Formula	System	Method	C-In distance at the transition state (a bond that the reaction forms) [Å]	H-In distance at the transition state (a bond that the reaction forms) [Å]	C-H distance at the transition state (a bond that the reaction breaks) [Å]	Lower bound on the transition state's imaginary frequency [cm-1]
InN(0001)-(2×2)-In_ad, clean surface	reaction C3H8(g) → CH(CH3)2* + H* (dissociative adsorption; CH(CH3)2 goes to the In adatom and H to the In rest atom) at an adatom and the nearest rest atom (bare In and bare In), surface supercell of 1.30 nm²	r2SCAN+rVV10	2.54	2.13	1.68	1181